GaAs, Sn at the As position, defect charge 0, electron spin 1/2, point symmetry ~C1 | PBEsol on HSE06 geometries (remark: probably depends on the cell's size; sensitive to the k-mesh) | net spin magnetization summed over all As sites 0.60 electrons | net spin magnetization summed over all Ga sites 0.26 electrons | net spin magnetization summed over all Sn sites 0.13 electrons
GaN, As at the N position paired with Zn at the Ga position, q = 0, S = 1/2, approximate Cs symmetry | DD-PBE0 on HSE06 geometries | net spin magnetization summed over all As sites 0.46 electrons | net spin magnetization summed over all Ga sites 0.06 electrons | net spin magnetization summed over all N sites 0.39 electrons | net spin magnetization summed over all Zn sites 0.10 electrons